DFT results

| crystal | symmetry | case | theory | result |
|---|---|---|---|---|
| Ir2CoNi5Si8 | Pm, #6 | under an applied pressure of 1.5 GPa | vdW-DF-cx | DOS within ~0.4 eV of EF 0.321 states/eV per atom |
| YTaO4 (yttrium tantalate) | P-4m2, #115 | - | DFT (r2SCAN) | directionally averaged hole effective mass (harmonic mean) 1.411 mₑ |
| Sc2LuAlO6 | P-6m2, #187 | uniaxial [0001] strain of +1.5% | DFT (PBEsol) | a-axis length 3.410 Å; c 11.91 Å; calculated density 5.370 g cm⁻³; mean nearest-neighbor separation 2.011 Å; shortest bond length from Al to its first coordination sphere 1.822 Å; maximum first-shell Al–neighbour separation r_max 1.969 Å |
| TaVRe | Imma, #74 | - | PET-OMAD-S (machine-learned potential) | isotropic shear modulus μ (Hill approximation) 76.13 GPa; polycrystalline Young's modulus (Hill) 206.4 GPa; VRH Poisson's ratio 0.356; polycrystalline longitudinal sound velocity 4.747 km s⁻¹; polycrystalline transverse sound velocity 2.246 km s⁻¹; Debye temperature derived from elastic moduli 302.9 K |